| Crystal | Theory | Shortest Rh(adsorbate)–Rh(surface) bond length [Å] | Minimum adsorbate–surface P–Rh distance [Å] | Rh-C bond length of the adsorbed species [Å] | d_C–C of the adsorbed species [Å] | Longest Rh–P bond in the adsorbed species [Å] | Longest F–P bond in the adsorbed species [Å] |
|---|---|---|---|---|---|---|---|
| Rh(C2H4)(PF3)2* on Rh(111) | rev-vdW-DF2 | 2.44 | 2.25 | 2.15 | 1.40 | 2.43 | 1.64 |